At the DFT (r2SCAN) level, a neutral N vacancy (3-fold site) in Hf3N2O3 [Cmc21] (32-atom cell) shows a net spin moment of the cell of 1 μB and a largest spin moment on one atom of 0.081 μB. According to optB88-vdW, a neutral La-on-In antisite defect in Au1 In1 La1 Sr1 [F-43m] (32-atom supercell, referenced to the pure elements) (remark: doubtful: it includes the strain energy of another functional's geometry) has a formation energy of 2.29 eV. According to hybrid DFT (HSE06), Ca6 Ga1 Zn1 [I4/mmm] (remark: doubtful: it includes the strain energy of another functional's geometry) has a formation energy of -0.17 eV per atom. At the hybrid DFT (HSE06) level, the (001) surface of Sc3GeS2 [Immm] (16.7 Å film) (remark: doubtful: it includes the strain energy of another functional's geometry) shows a surface energy of 1.08 J/m². According to HSEsol, the (11-20) surface plane of Ga2 In3 P1 Sb4 [R3m] (6.6-Å-thick slab) (remark: doubtful: this k-mesh is coarse for a metal) has an electron affinity of 4.42 eV. According to BEEF-vdW, a (100) film of Ir4Al (about 9 Å thick ({310} on the underlying cubic axes)) has a density of states within about 0.2 eV of the Fermi level of 0.961 states/eV per atom. At the DFT (r2SCAN) level, a neutral missing Ti atom in Mn4 Mo1 Ti1 [F-43m] (calculated in a cell of 24 atoms) shows a mean outward shift of the defect site's first shell of neighbours of -0.060 Å and a largest shift of a host atom of 0.138 Å. According to SevenNet-l3i5 (machine-learned potential), Ga1 Nb1 O4 [P2/c] has a lowest optical phonon at the zone centre (negative if imaginary) of 122.9 cm⁻¹.